1. intermetallic Ti2Pt (I4/mmm): BEEF-vdW frequency of the lowest Γ-point optical mode (negative values denote imaginary frequencies) 141.3 cm⁻¹
2. NaIn3P2S2 (P-4m2): PET-OMAD-S (machine-learned potential) frequency of the lowest Γ-point optical mode (negative values denote imaginary frequencies) 46.22 cm⁻¹
3. AgAsO3 (C2/m): r²SCAN frequency of the lowest Γ-point optical mode (negative values denote imaginary frequencies) 53.43 cm⁻¹
4. Pd7Te (Fm-3m): GFN1-xTB (tight binding) frequency of the lowest Γ-point optical mode (negative values denote imaginary frequencies) 63.10 cm⁻¹
5. CaRu2GeAs (I4mm): optB88-vdW frequency of the lowest Γ-point optical mode (negative values denote imaginary frequencies) 127.4 cm⁻¹
6. K2TeBr4 (I4/mmm): r²SCAN frequency of the lowest Γ-point optical mode (negative values denote imaginary frequencies) 39.81 cm⁻¹, average high-frequency dielectric constant 3.384, isotropically averaged refractive index n(λ → ∞) 1.840, refractive index difference n_e − n_o -0.375
7. H2P2ZrO6 (P-3m1): r2SCAN+D3(BJ) frequency of the lowest Γ-point optical mode (negative values denote imaginary frequencies) -37.68 cm⁻¹
8. ordered HfGa0.5Al1.5 (R-3m): PET-OMAD-S (machine-learned potential) frequency of the lowest Γ-point optical mode (negative values denote imaginary frequencies) 106.7 cm⁻¹
9. Ag2SbAlSe4 (I-4): BEEF-vdW frequency of the lowest Γ-point optical mode (negative values denote imaginary frequencies) 17.34 cm⁻¹
10. Sn5GeSi3C3 (Cm), +2% biaxial strain in the (010) plane: r²SCAN frequency of the lowest Γ-point optical mode (negative values denote imaginary frequencies) 75.44 cm⁻¹
11. Al3B2As5 (R3m), -2.4% (10-10) biaxial strain: r²SCAN frequency of the lowest Γ-point optical mode (negative values denote imaginary frequencies) 51.35 cm⁻¹
12. Ca2NbN3 (C2/c): HSEsol frequency of the lowest Γ-point optical mode (negative values denote imaginary frequencies) 72.51 cm⁻¹